TaWMo<sub>2</sub>Ge<sub>4</sub>Si<sub>4</sub> (#44) / WC / average DOS within approximately ±0.4 eV of the Fermi level: 0.298 states/eV per atom